Simulation summary

r²SCAN gives Ta2N (ditantalum nitride) (P-3m1) a volume per atom of 13.3 Å³/atom.